Calculated properties

Q: What does HSE06 give for the (100) facet of intermetallic TiNb7 (I4/mmm, no. 139) (9.2 Å film) (remark: doubtful: it includes the strain energy of another functional's geometry)?
A: The surface energy is 2.19 J/m2.

Task: estimate the HSE06 result for the (001) facet of Cd3O2Cl2 (P2_1/c, no. 14) (8.9 Å film).
Answer: surface energy 0.50 J/m2

Q: What does MACE-MPA-0 (machine-learned potential) give for the (001) surface of Co3Pt4Ni2 (C2/m) (15.0 Å film)?
A: The surface energy is 2.33 J/m2.

Task: estimate the PBEsol result for the (10-11) facet of LaZn2As2 (lanthanum zinc arsenide) (P-3m1, no. 164) (9.7 Å film).
Answer: surface energy 0.56 J/m2